{"compound": "monoclinic Ga2 Ge2 O7", "space_group": "#14", "system": "(010) surface, 14.6 Å thin film", "method": "DFT (PBEsol)", "VBM depth below vacuum [eV]": 7.72}
{"compound": "chalcopyrite ZnSnN2", "system": "(110) surface, 10.0 Å thin film", "method": "HSE12", "VBM depth below vacuum [eV]": 6.20}
{"compound": "trigonal C6 Fe1 N6 Sn2", "space_group": "#147", "system": "atomically thin sheet, thickness 1 layer", "method": "TM", "VBM depth below vacuum [eV]": 5.44}
{"compound": "Na3SbCo2O6", "space_group": "C2/m", "system": "(010) surface, 9.1 Å film", "method": "HISS", "VBM depth below vacuum [eV]": 5.73}
{"compound": "SnSSe", "system": "Sb substituting for S in a sheet, 1 in 12", "method": "DFT (r2SCAN)", "remark": "doubtful", "VBM depth below vacuum [eV]": 6.21}
{"compound": "trigonal Bi1 Br6 Cs1 Ge1", "space_group": "#149", "system": "(11-20) surface, 10.9 Å thin film", "method": "HSE12s", "VBM depth below vacuum [eV]": 6.91}
{"compound": "tetragonal H4 N2 Sr1", "space_group": "#141", "system": "(110) surface, 5.8 Å thin film", "method": "mTASK", "VBM depth below vacuum [eV]": 4.13}
{"compound": "Ca2SiO4", "space_group": "C2/c", "system": "(001) surface, 11.9 Å film", "method": "r2SCAN+rVV10", "VBM depth below vacuum [eV]": 6.80}
{"compound": "Na2UO4", "space_group": "Pbam", "system": "(100) surface, 11.4 Å film", "method": "hybrid DFT (HSE06)", "VBM depth below vacuum [eV]": 6.71}
{"compound": "rhombohedral As4 Ga4 In1 N1", "space_group": "#160", "system": "(11-20) surface, 3.9 Å thin film", "method": "hybrid DFT (HSE06)", "VBM depth below vacuum [eV]": 5.80}
{"compound": "tetragonal ordered Ga0.2Al0.8As0.6Sb0.4", "space_group": "#119", "system": "(100) surface, 8.3 Å thin film", "method": "hybrid DFT (HSE06)", "VBM depth below vacuum [eV]": 5.34}
{"compound": "tetragonal Cs5 F4 H1", "space_group": "#87", "system": "(110) surface, 20.1 Å thin film", "method": "HSE12s", "VBM depth below vacuum [eV]": 3.62}
{"compound": "orthorhombic ordered Cd0.2Hg0.8S0.4Se0.6", "space_group": "#44", "system": "(100) surface, 6.4 Å thin film", "method": "DFT-LDA", "VBM depth below vacuum [eV]": 5.53}
{"compound": "monoclinic In1 Se3 Y1", "space_group": "#11", "system": "(100) surface, 20.9 Å thin film", "method": "HSE12", "VBM depth below vacuum [eV]": 6.34}
{"compound": "Sb2STe2", "system": "neutral S vacancy (6-fold site) in a sheet, 40-atom cell", "method": "HISS+SOC", "remark": "doubtful: the cells may differ in a second way, such as a distortion that only some of them made, so their differences needn't come from the stated change", "VBM depth below vacuum [eV]": 5.86}
{"compound": "Bi2Se2Te", "space_group": "R3m", "system": "sheet, 1 layer", "method": "DFT-LDA", "remark": "doubtful", "VBM depth below vacuum [eV]": 5.57}
{"compound": "monoclinic ordered In0.5Ga0.5Se0.75Te0.25", "space_group": "#6", "system": "atomically thin sheet, 2L", "method": "PBEsol+D3(BJ)", "remark": "doubtful", "VBM depth below vacuum [eV]": 5.31}
{"compound": "monoclinic Pb1 S1 Se1 Sn1", "space_group": "#8", "system": "(010) surface, 12.6 Å thin film", "method": "hybrid DFT (HSE06)", "VBM depth below vacuum [eV]": 4.97}
{"compound": "orthorhombic Ag1 S1 Sb1", "space_group": "#62", "system": "(100) surface, 12.3 Å thin film", "method": "HSE12s+SOC", "VBM depth below vacuum [eV]": 5.15}
{"compound": "orthorhombic Al3 As5 B2", "space_group": "#44", "system": "(100) surface, 3.7 Å thin film", "method": "PBEsol+D3", "VBM depth below vacuum [eV]": 5.34}
{"compound": "BaMgO2", "space_group": "P4/nmm", "system": "(100) surface, 7.8 Å film", "method": "HISS", "VBM depth below vacuum [eV]": 5.29}
{"compound": "antifluorite Li2S", "system": "(110) surface, 16.1 Å thin film", "method": "HSE06@PBE", "VBM depth below vacuum [eV]": 6.12}
{"compound": "monoclinic Au1 Mn1 O3", "space_group": "#11", "system": "(100) surface, 8.9 Å thin film", "method": "HISS", "remark": "not the ground state", "VBM depth below vacuum [eV]": 8.88}
{"compound": "AlSiO3", "system": "(10-10) film, about 8 Å thick (on the ordered crystal's own axes)", "method": "optB88-vdW", "VBM depth below vacuum [eV]": 6.19}
{"compound": "monoclinic In1 S1 Sb1 Te2", "space_group": "#6", "system": "atomically thin sheet, 2L", "method": "DFT-LDA", "remark": "doubtful", "VBM depth below vacuum [eV]": 5.51}
{"compound": "rhombohedral ordered Hg0.2Zn0.8S0.6Te0.4", "space_group": "#160", "system": "(11-20) surface, 8.1 Å thin film", "method": "HSE12", "VBM depth below vacuum [eV]": 6.24}
{"compound": "orthorhombic Mn2 O8 W1 Zr1", "space_group": "#65", "system": "(010) surface, 3.5 Å thin film", "method": "HSEsol", "remark": "not the ground state", "VBM depth below vacuum [eV]": 8.19}
{"compound": "monoclinic ordered GeS0.375Se0.375Te0.25", "space_group": "#8", "system": "atomically thin sheet, 2L", "method": "r2SCAN+SOC", "remark": "doubtful", "VBM depth below vacuum [eV]": 4.50}
{"compound": "MgPb2Se3", "space_group": "P-3m1", "system": "(10-10) surface, 3.6 Å film", "method": "SG4", "VBM depth below vacuum [eV]": 4.57}
{"compound": "tetragonal Sr2CoWO6", "system": "(100) surface, 5.5 Å thin film", "method": "hybrid DFT (HSE06)", "remark": "not the ground state; doubtful: this k-mesh is coarse for a metal", "VBM depth below vacuum [eV]": 6.03}
{"compound": "RbInP", "space_group": "C2/m", "system": "(010) surface, 8.3 Å film", "method": "hybrid DFT (HSE06)", "VBM depth below vacuum [eV]": 2.79}
{"compound": "monoclinic Bi1 Se4 Tl5", "space_group": "#12", "system": "(100) surface, 8.4 Å thin film", "method": "DFT-LDA", "VBM depth below vacuum [eV]": 4.56}